In experiments on TlF (Pbcm), the formation enthalpy is -325 kJ/mol, or -1.68 eV/atom (298 K).
Q: What does LDA give for thallium fluoride (P6$_{3}$/mmc) (remark: doubtful: it includes the strain energy of another functional's geometry)?
A: The formation energy is -1.68 eV atom⁻¹.

Task: estimate the PBEsol result for MgScSn6 (P4/mmm).
Answer: B$_{0}$ 60 GPa

Q: What does PBEsol+SOC give for Co$_{3}$Ni (P$\bar{6}$m2) (+0.5% biaxial strain in the (0001) plane)?
A: The DOS within ~0.2 eV of E$_{F}$ is 0.982 states/eV per atom, the maximum local spin moment is 1.637 μB and the max. abs. orbital moment on a single atom is 0.072 μB.

Task: estimate the r2SCAN result for YHf4Fe5 (P4/mmm).
Answer: DOS within ~0.2 eV of E$_{F}$ 0.240 states/eV per atom

Task: estimate the PBEsol result for MgAuSb (P6$_{3}$mc).
Answer: formation energy -0.36 eV atom⁻¹

Q: What does LDA give for CHF$_{3}$ (P6$_{3}$) (at 8 GPa)?
A: The volume is 8.0 Å3/atom.

Task: estimate the MS1 result for ordered Sn$_{0.25}$Ge$_{0.125}$Si$_{0.625}$ (Ima2).
Answer: orientationally averaged effective hole mass (harmonic average) 0.186 mₑ

Task: estimate the rev-vdW-DF2 result for In2Ga2S3Se (R3m).
Answer: electron effective mass m* 0.13 mₑ

Task: estimate the HSE06 result for Rb$_{3}$K$_{2}$LiP$_{2}$ (R$\bar{3}$m).
Answer: calculated E$_{gap}$ 1.39 eV

Task: estimate the r2SCAN+SOC result for NaLi$_{2}$Y$_{3}$S$_{6}$ (C2/m) (remark: doubtful).
Answer: electron effective mass m* 0.51 mₑ

Q: What does r2SCAN+rVV10 give for manganese tribromide (R$\bar{3}$) (no spin)?
A: The unit cell dimension a is 6.267 Å, the lattice constant c is 17.66 Å, the mass per unit volume is 4.887 g cm⁻³ and the average nearest-neighbor distance ⟨d$_{NN}$⟩ is 2.414 Å.

Q: What does mTASK give for LaLiCdAs$_{2}$ (P3m1)?
A: The calculated minimum direct band gap is 1.949 eV.